Computed values

With r2SCAN with semicore states, we obtain for an O atom (bonded to 1 In and 2 Ga at 1.83 to 2.12 Å) in amorphous ternary oxide containing indium and gallium in a mole ratio of 1 to 2 (quenched sample no. 5, free of defects) (remark: such values missed their lab check; a learned potential made the glass) a quadrupole coupling C_Q of ¹⁷O of 4.34 MHz.
With HSE06 on r2SCAN geometries, we obtain for an O atom (bonded to 3 In; 2.67 Å from the defect) at interstitial H (charge -1; as a hydroxyl; nearest metals Ga at 2.6 Å, In at 2.6 Å, In at 2.6 Å, Ga at 3.1 Å and In at 3.2 Å) in amorphous ternary oxide containing indium and gallium in a mole ratio of 1 to 1 (remark: such values missed their lab check; a learned potential made the glass; it may ionize in a larger cell; metals trap two of the electrons, and in HSE06 such forms are almost never as stable as charge +1; includes a lasting rearrangement of the glass) a quadrupole coupling C_Q of ¹⁷O of 5.64 MHz.